{"compound": "orthorhombic Mo₂RuPtSi₂", "space_group": "Pmc2₁, No. 26", "system": "superlattice with 1/1 periodicity", "method": "GGA-PBEsol", "cell volume per atom [Å^3/atom]": 14.0}
{"compound": "cubic CaCuBi", "space_group": "F-43m, No. 216", "method": "r²SCAN-L", "mean density of states in a window of roughly ±0.4 eV centred on EF [states/eV per atom]": 0.080}
{"compound": "Au2InSn", "space_group": "P-6m2", "system": "1 + 1 superlattice", "method": "PET-OMAD-S (machine-learned potential)", "Debye temperature (elastic) [K]": 164.4}
{"compound": "tetragonal Ba₂NiPtRu₂Ge₄", "space_group": "P-4m2, No. 115", "system": "superlattice with 1/1 periodicity", "method": "GGA-PBEsol", "mean density of states in a window of roughly ±0.4 eV centred on EF [states/eV per atom]": 0.428}